Calculated properties

Task: estimate the SevenNet-0 (machine-learned potential) result for TiWN [P3m1].
Answer: lowest optical phonon frequency at Γ (imaginary shown as negative) 167.1 cm^-1

Q: What does PET-OMat-S (machine-learned potential) give for RuCoSi2 [No. 4]?
A: The lowest optical phonon frequency at Γ (imaginary shown as negative) is 139.2 cm^-1.

Q: What does PBEsol give for ScTaGaAl [No. 25]?
A: The lowest optical phonon frequency at Γ (imaginary shown as negative) is 98.20 cm^-1.

Q: What does PET-OMat-S (machine-learned potential) give for GaAl2AsSb2 [No. 156]?
A: The lowest optical phonon frequency at Γ (imaginary shown as negative) is 44.52 cm^-1.

Task: estimate the PBEsol result for In2Ga2AlP5 [No. 8].
Answer: lowest optical phonon frequency at Γ (imaginary shown as negative) 61.11 cm^-1

Q: What does PET-OMAD-S (machine-learned potential) give for Sb4Se3Te3 [P-1]?
A: The lowest optical phonon frequency at Γ (imaginary shown as negative) is 37.81 cm^-1.

Task: estimate the SevenNet-0+D3(BJ) (machine-learned potential) result for Hf3TiS8 [No. 10].
Answer: lowest optical phonon frequency at Γ (imaginary shown as negative) 52.59 cm^-1

Q: What does PET-OMAD-S+D3(BJ) (machine-learned potential) give for Zn5S3SeTe [No. 44]?
A: The lowest optical phonon frequency at Γ (imaginary shown as negative) is 47.18 cm^-1.

Task: estimate the SevenNet-l3i5 (machine-learned potential) result for Ti2MnCo [No. 123].
Answer: lowest optical phonon frequency at Γ (imaginary shown as negative) 140.8 cm^-1

Task: estimate the EAM (force field) result for Co3Ag [I4/mmm].
Answer: lowest optical phonon frequency at Γ (imaginary shown as negative) 140.4 cm^-1

Task: estimate the SevenNet-0+D3(BJ) (machine-learned potential) result for SiCO4 [No. 20].
Answer: lowest optical phonon frequency at Γ (imaginary shown as negative) 94.06 cm^-1

Q: What does PET-OMat-S (machine-learned potential) give for CoAu3Cu2Sn6 [No. 164]?
A: The lowest optical phonon frequency at Γ (imaginary shown as negative) is 34.02 cm^-1.